Computed values

Compound & Symmetry & System & Theory & Remark & Result \\
\hline
fluorite-type Al$_2$Au & - & (311) slab, slab thickness = 16.3 Å & HSE06 & doubtful: it includes the strain energy of another functional's geometry & surface energy σ 1.63 J m-2 \\
orthorhombic AgCa$_4$CuN$_2$ & Amm2, #38 & (010) slab, slab thickness = 3.5 Å & HISS & - & ionization potential (IP) 2.59 eV \\
monoclinic AgAuK$_2$S$_2$ & C2/m, #12 & (010) slab, slab thickness = 12.6 Å & PBEsol & - & ionization potential (IP) 4.67 eV \\
HfI4 & P2/c & Zr substituting for Hf, 25% Zr & HSE06+D3 & - & calculated maximum gap around the Fermi energy 2.958 eV; calculated energy gap between occupied and unoccupied states 2.958 eV \\
trigonal GaIn$_2$La$_3$ & P$\bar{3}$m1, #164 & (10$\bar{1}$0) slab, slab thickness = 4.7 Å & HSE06 & - & calculated band-gap energy 0.00 eV \\
trigonal BNi$_2$Sc & P3$_2$12, #153 & palladium substitutional on nickel (Pd$_{\mathrm{Ni}}$), 1/18 substitution & r2SCAN & - & substitution energy -0.09 eV \\
monoclinic AsSbSe$_2$Y$_4$ & P2/m, #10 & - & r2SCAN & - & average DOS within approximately ±0.4 eV of the Fermi level 0.356 states/eV per atom \\
orthorhombic Co$_4$GaGe$_3$Y$_2$ & C222, #21 & tin substitutional on germanium (Sn$_{\mathrm{Ge}}$) (4-fold site), 1/9 substitution & r2SCAN+SOC & - & average DOS within approximately ±0.4 eV of the Fermi level 0.739 states/eV per atom \\
monoclinic Co$_2$Ni$_2$Pt & C2/m, #12 & - & HSE06 & - & calculated band-gap energy 0.00 eV \\
monoclinic Cu$_9$In$_2$Mg & C2/m, #12 & neutral copper vacancy (V$_{\mathrm{Cu}}$) (site 2 of 3), 36 atoms/cell & HSE06 & - & average DOS within approximately ±0.4 eV of the Fermi level 0.290 states/eV per atom \\
monoclinic CoIr$_2$ & C2/m, #12 & (001) slab, slab thickness = 12.0 Å & r2SCAN+rVV10 & - & vacuum work function 5.30 eV \\
tetragonal ordered Mg$_{0.4}$Cd$_{0.6}$Se$_{0.4}$Te$_{0.6}$ & I$\bar{4}$m2, #119 & (100) slab, slab thickness = 8.9 Å & r2SCAN+D4 & - & E$_{vac}$ − E$_{CBM}$ 3.82 eV \\